- alpha-quartz SiO2 (space group P3221), C on Si's site next to Sn on Si's site, charge +1, spin 1/2, about C1 symmetry: PBEsol on HSE06 geometries net unpaired spin on all carbon atoms combined 0.00 electrons, net unpaired spin on all oxygen atoms combined 1.01 electrons, net unpaired spin on all silicon atoms combined -0.01 electrons, net unpaired spin on all tin atoms combined 0.00 electrons
- IrCl(CO)3 adsorbed on Al/Ir-terminated IrAl(110): r2SCAN+rVV10//rev-vdW-DF2 (remark: the same calculation in rev-vdW-DF2 missed its lab check; some starts fell apart, so it may be short-lived) chemisorption or physisorption energy (negative if bound) -3.49 eV, formation energy referenced to solid Ir and gas-phase CH$_{4}$, H$_{2}$O, HCl and H$_{2}$ 3.70 eV
- I-covered Rh(111) surface at θ = 0.25 ML: RPBE (remark: the added element's arrangement is assumed) electron work function 4.24 eV
- 2H-stacked MoTe$_{2}$ (P63/mmc) in which rhenium substitutes for 4.17% of the molybdenum atoms (impurity density 5.4×10²⁰ cm⁻³), bulk layered crystal, periodic array of neutral dopants, at the undoped r2SCAN+rVV10 lattice, site symmetry mm2: r2SCAN+rVV10 (remark: not checked against measurements; another form is close in energy, and other methods may prefer it) mean lattice strain Δa/a on cell relaxation 0.013 %, stress-free strain along c -0.076 %, strain ⊥ c expected on cell optimisation 0.057 %, linear lattice strain per unit dopant concentration 0.23 Å3, computed shift in band-gap energy when only the dopants' lattice strain is included -0.005 eV